| crystal | symmetry | theory | ΔH<sub>f</sub> [eV/atom] |
|---|---|---|---|
| MgGa<sub>2</sub>Te<sub>4</sub> | P-42m | DFT-HSE06 | -0.59 |